{"formula": "the gas-phase ligand exchange Sn(CH3)4 + Zn(C2H5)2 → Sn(C2H5)(CH3)3 + Zn(C2H5)(CH3)", "xc": "ωB97X-D3(BJ)", "Sn-C distance (new bond in the first product) [Å]": 2.14, "Sn-C Mayer bond order (new bond in the first product)": 0.97, "Hirshfeld charge on the Sn in the first product [e]": 0.51, "Zn-C distance (new bond in the second product) [Å]": 1.94, "Zn-C Mayer bond order (new bond in the second product)": 1.01, "Hirshfeld charge on the Zn in the second product [e]": 0.48}
{"formula": "the reactant complex of the gas-phase ligand exchange Al(CH3)2Cl + SnCl4 → Al(CH3)Cl2 + Sn(CH3)Cl3", "case": "singlet", "xc": "ωB97X-D3(BJ)", "Sn-C distance (bond that the reaction forms) [Å]": 4.33, "Sn-C Mayer bond order (bond that the reaction forms)": 0.00}